Crystal; Space group; System; Functional; Result
Y3ScO6; Ia-3; -; r2SCAN meta-GGA; bulk modulus B 153 GPa
triclinic V3Ba2F12; P-1, no. 2; -; r2SCAN+U; "effective hole mass 12° away from the [1−11] direction 22 m₀; effective hole mass 15° away from the [111] direction 50 m₀"
rhombohedral Al4AuScGe2; R-3m, no. 166; -; r2SCAN meta-GGA; "number of 4s electrons per germanium atom in filled states 1.3; barycentre of the filled part of the Ge 4s band referenced to the Fermi energy -9.45 eV; number of 4p electrons per germanium atom in filled states 3.3; barycentre of the filled part of the Ge 4p band referenced to the Fermi energy -3.50 eV"
ScNbGaC; P-6m2; -; r2SCAN meta-GGA; "real part of the dielectric constant at a wavelength of 633 nm -0.83; imaginary dielectric function ε_2(633 nm) 20"
orthorhombic SnGa2Ba3Ge; Imm2, no. 44; -; r2SCAN meta-GGA; "zz component of the Sn electric-field-gradient tensor in its principal axis system -9.32 ×10²¹ V/m²; Sn-site field-gradient asymmetry parameter 0.77; zz component of the Ge electric-field-gradient tensor in its principal axis system 7.16 ×10²¹ V/m²; Ge-site field-gradient asymmetry parameter 0.93; unsigned quadrupole coupling constant (QCC) of Ge 33.9 MHz; highest Ge NQR frequency 5.23 MHz"
triclinic Ca(ClO4)2·4H2O; P-1, no. 2; -; r2SCAN+rVV10; "Bader partial charge averaged over Ca sites 1.70 e; Bader partial charge averaged over H sites 0.63 e; Bader partial charge averaged over Cl sites 3.38 e; Bader partial charge averaged over O sites -1.13 e"
cubic PrAs (praseodymium monoarsenide); Fm-3m, no. 225; -; r2SCAN+rVV10; "reflectance at 450 nm 35 %; reflectance at 550 nm 33 %; reflectance at 633 nm 35 %; reflectance at 650 nm 35 %"
tetragonal Ir5Hf4Ca; P4/mmm, no. 123; -; r2SCAN meta-GGA; "average volume of calcium atoms by Bader partitioning 13.2 Å3; average volume of hafnium atoms by Bader partitioning 12.1 Å3; average volume of iridium atoms by Bader partitioning 24.0 Å3"
tetragonal Sn7InBa2; P-4m2, no. 115; -; r2SCAN meta-GGA; "shear modulus 8.6 GPa; modulus of elasticity 24.1 GPa; Poisson coefficient 0.40; mass density 6.24 g/cm^3; bulk modulus 40.0 GPa; elastic anisotropy index Aᵁ 3.4"
rhombohedral InCa2N; R-3m, no. 166; -; r2SCAN meta-GGA; formation energy -0.78 eV per atom
rhombohedral Cu2Pt7Ba3; R-3m, no. 166; -; r2SCAN meta-GGA; DOS(E_F) (with SOC) 0.41 per eV per atom
triclinic C10H14CoN4O8; P-1, no. 2; -; r2SCAN+rVV10 shifted to the HSE06 gap; "optical absorption edge at 1 μm⁻¹ (direct transitions only) 3.09 eV; computed optical absorption onset relative to E_g 0.02 eV; optical absorption edge at 10 μm⁻¹ (direct transitions only) 5.66 eV; optical absorption coefficient for vertical transitions at a wavelength of 589 nm 0.00 per μm; ideal solar conversion efficiency of a 0.5 micron thick PV cell without phonon-assisted absorption 3.3 %"
orthorhombic ZrBa5N4F2; Amm2, no. 38; -; r2SCAN meta-GGA; volume per atom 22.1 Å3/atom
tetragonal Pt2BaSb2; P4/nmm, no. 129; Mössbauer signal from 121Sb nuclei; r2SCAN meta-GGA; mean isomer shift δ with respect to InSb 0.35 mm/s
tetragonal BiZr8; I4/mmm, no. 139; -; r2SCAN meta-GGA; "reflectance at 450 nm 53 %; reflectance at 550 nm 58 %; reflectance at 633 nm 59 %; reflectance at 650 nm 59 %"
monoclinic OsTl2K2O6; C2/m, no. 12; -; HSE06 hybrid DFT; computed E_g 0.90 eV